Simulation summary

1. BaSbTe2F [P4/nmm]: r2SCAN+rVV10 field gradient Vzz (Ba) 4.27 ×10²¹ V/m², field gradient's asymmetry (Ba) 0.00, quadrupole coupling size (Ba) 24.3 MHz, highest NQR line (Ba) 12.2 MHz, field gradient Vzz (Sb) -9.18 ×10²¹ V/m², field gradient's asymmetry (Sb) 0.00
2. calcium titanium fluoride (CaTiF5) [C2/c]: r2SCAN+U field gradient Vzz (Ca) -1.25 ×10²¹ V/m², field gradient's asymmetry (Ca) 0.58, quadrupole coupling size (Ca) 1.23 MHz, highest NQR line (Ca) 0.255 MHz, field gradient Vzz (Ti) 3.52 ×10²¹ V/m², field gradient's asymmetry (Ti) 0.83
3. Ti5Ni2Zn4 [Pbam]: DFT (r2SCAN) field gradient Vzz (Ni) 4.47 ×10²¹ V/m², field gradient's asymmetry (Ni) 0.24, quadrupole coupling size (Ni) 17.5 MHz, highest NQR line (Ni) 8.83 MHz
4. Li2MgN2H2 [Pbcn]: DFT (r2SCAN) field gradient Vzz (Mg) -1.33 ×10²¹ V/m², field gradient's asymmetry (Mg) 0.53, quadrupole coupling size (Mg) 6.41 MHz, highest NQR line (Mg) 1.83 MHz, field gradient Vzz (N) 5.90 ×10²¹ V/m², field gradient's asymmetry (N) 0.13
5. Ba-Zn-Sn compound BaZnSn [P63/mmc]: DFT (r2SCAN) field gradient Vzz (Zn) 9.45 ×10²¹ V/m², field gradient's asymmetry (Zn) 0.00, quadrupole coupling size (Zn) 27.9 MHz, highest NQR line (Zn) 8.37 MHz, field gradient Vzz (Sn) -6.04 ×10²¹ V/m², field gradient's asymmetry (Sn) 0.00
6. sodium copper aluminum fluoride (NaCuAlF6) [C2/c]: r2SCAN+U field gradient Vzz (Na) 0.54 ×10²¹ V/m², field gradient's asymmetry (Na) 0.46, quadrupole coupling size (Na) 1.37 MHz, highest NQR line (Na) 0.707 MHz, field gradient Vzz (Cu) 30.2 ×10²¹ V/m², field gradient's asymmetry (Cu) 0.08
7. YGe2TaO8 [I-4m2]: DFT (r2SCAN) field gradient Vzz (Y) 11.6 ×10²¹ V/m², field gradient's asymmetry (Y) 0.00, field gradient Vzz (Ta) -1.50 ×10²¹ V/m², field gradient's asymmetry (Ta) 0.00, quadrupole coupling size (Ta) 115 MHz, highest NQR line (Ta) 24.7 MHz
8. calcium iron rhenium oxide (Ca2FeReO6) [P21/c]: r2SCAN+U field gradient Vzz (Re) 9.71 ×10²¹ V/m², field gradient's asymmetry (Re) 0.95, quadrupole coupling size (Re) 455 MHz, highest NQR line (Re) 121 MHz
9. SrAg5 [P6/mmm]: DFT (r2SCAN) field gradient Vzz (Sr) 4.66 ×10²¹ V/m², field gradient's asymmetry (Sr) 0.00, quadrupole coupling size (Sr) 34.3 MHz, highest NQR line (Sr) 5.72 MHz
10. V-Ni-Pt compound VNi4Pt4 [P1]: DFT (r2SCAN) field gradient Vzz (V) 1.35 ×10²¹ V/m², field gradient's asymmetry (V) 0.43, quadrupole coupling size (V) 1.69 MHz, highest NQR line (V) 0.356 MHz
11. Cu-Au-Al compound Cu2Au4Al3 [C2/c]: DFT (r2SCAN) field gradient Vzz (Cu) -2.35 ×10²¹ V/m², field gradient's asymmetry (Cu) 0.39, quadrupole coupling size (Cu) 12.5 MHz, highest NQR line (Cu) 6.40 MHz
12. Ir-Pd-In compound IrPdIn2 [P4/mmm]: DFT (r2SCAN) field gradient Vzz (In) -7.64 ×10²¹ V/m², field gradient's asymmetry (In) 0.83, quadrupole coupling size (In) 143 MHz, highest NQR line (In) 22.4 MHz